Computed values

compound  system  method  remark  shortest distance from the molecule's H to the surface's N [Å]  net Bader charge of the adsorbed molecule [e]
amorphous Si3N4 with surface densities of 4.3 NH2 and 4.3 NH per nm²  B2H6 adsorbed, A = 1.16 nm² per cell  r²SCAN+rVV10  one patch of a glass that a learned potential made; the slab has a lower form  2.44  -0.03